First-principles data

Formula & Space group & System & Method & Specific surface energy [J/m^2] \\
\hline
CsMoO2F3(1 1 2) & #74 & - & r2SCAN+rVV10 & 0.28 \\
DyRhBi(20-21) & #189 & - & DFT-r2SCAN & 0.94 \\
TiTa2B2 & P4/mbm & (100) surface & DFT-r2SCAN & 3.27 \\
Co2AlGe & Fm-3m & (110) surface & DFT-r2SCAN & 1.59 \\